compound; symmetry; case; method; remark; result
strontium metasilicate (SrSiO₃); Pm3̄m, No. 221; hole carriers; r2SCAN with spin–orbit coupling; -; "maximum power factor divided by relaxation time at 300 K 29 ×10¹⁰ W/(m K² s); maximum power factor divided by relaxation time at 600 K 66 ×10¹⁰ W/(m K² s); maximum power factor divided by relaxation time at 900 K 92 ×10¹⁰ W/(m K² s)"
ordered Cd₀.₂₅Zn₀.₇₅Se; P4̄m2, No. 115; electrons as charge carriers; r2SCAN with spin–orbit coupling; -; "maximum power factor divided by relaxation time at 300 K 1.4 ×10¹⁰ W/(m K² s); maximum power factor divided by relaxation time at 600 K 3.8 ×10¹⁰ W/(m K² s); maximum power factor divided by relaxation time at 900 K 6.7 ×10¹⁰ W/(m K² s)"
Zn4P6N12Se; I-43m; electrons; r2SCAN with spin–orbit coupling; -; "peak relaxation-time-normalized power factor at 300 K with S at least 100 μV K⁻¹ in absolute value 3.5 ×10¹⁰ W/(m K² s); peak relaxation-time-normalized power factor at 600 K with S at least 100 μV K⁻¹ in absolute value 13 ×10¹⁰ W/(m K² s)"
La₂Ti₂O₅S₂; I4/mmm, No. 139; electrons as charge carriers; r2SCAN with spin–orbit coupling; The undoped crystal's own electrons and holes change the coefficient by 10 μV/K or more up to 10¹⁸ per cm³ at 900 K, and the second set's often at heavier doping and lower temperature too. Those values hang on the gap, and on giving electrons and holes the same relaxation time. r2SCAN usually makes a gap too narrow. HSE06 gives these bands a gap of 1.98 eV; "maximum power factor divided by relaxation time at 300 K 9.4 ×10¹⁰ W/(m K² s); maximum power factor divided by relaxation time at 600 K 18 ×10¹⁰ W/(m K² s); maximum power factor divided by relaxation time at 900 K 26 ×10¹⁰ W/(m K² s)"
Zr₂Be₁₇ intermetallic; R3̄m, No. 166; electrons as charge carriers; r2SCAN with spin–orbit coupling; The undoped crystal's own electrons and holes change the coefficient by 10 μV/K or more up to 10²¹ per cm³ at 300 K, up to 10²¹ at 600 K and up to 10²¹ at 900 K, and the second set's often at heavier doping and lower temperature too. Those values, of which some even have their sign reversed, hang on the overlap, and on giving electrons and holes the same relaxation time; maximum power factor divided by relaxation time at 300 K 0.039 ×10¹⁰ W/(m K² s)
potassium trichlorocuprate(I) (K₂CuCl₃); Pnma, No. 62; hole carriers; r2SCAN with spin–orbit coupling; The holes are so heavy that they may hop rather than move in bands, which the calculation assumes; "maximum power factor divided by relaxation time at 300 K 12 ×10¹⁰ W/(m K² s); maximum power factor divided by relaxation time at 600 K 17 ×10¹⁰ W/(m K² s); maximum power factor divided by relaxation time at 900 K 19 ×10¹⁰ W/(m K² s)"
barium copper indium sulfide BaCu₃InS₄; Ama2, No. 40; hole carriers; r2SCAN with spin–orbit coupling; The undoped crystal's own electrons and holes change the coefficient by 10 μV/K or more up to 10¹⁸ per cm³ at 900 K, and the second set's often at heavier doping and lower temperature too. Those values hang on the gap, and on giving electrons and holes the same relaxation time. r2SCAN usually makes a gap too narrow. HSE06 gives these bands a gap of 2.03 eV; "maximum power factor divided by relaxation time at 300 K 13 ×10¹⁰ W/(m K² s); maximum power factor divided by relaxation time at 600 K 24 ×10¹⁰ W/(m K² s); maximum power factor divided by relaxation time at 900 K 27 ×10¹⁰ W/(m K² s)"
titanium ruthenium silicide TiRuSi; Pnma, No. 62; hole carriers; r2SCAN with spin–orbit coupling; The undoped crystal's own electrons and holes change the coefficient by 10 μV/K or more up to 10²¹ per cm³ at 300 K, up to 10²¹ at 600 K and up to 10²¹ at 900 K, and the second set's often at heavier doping and lower temperature too. Those values, of which some even have their sign reversed, hang on the overlap, and on giving electrons and holes the same relaxation time. HSE06 gives these bands no gap; "maximum power factor divided by relaxation time at 300 K 0.27 ×10¹⁰ W/(m K² s); maximum power factor divided by relaxation time at 600 K 1.0 ×10¹⁰ W/(m K² s); maximum power factor divided by relaxation time at 900 K 0.69 ×10¹⁰ W/(m K² s)"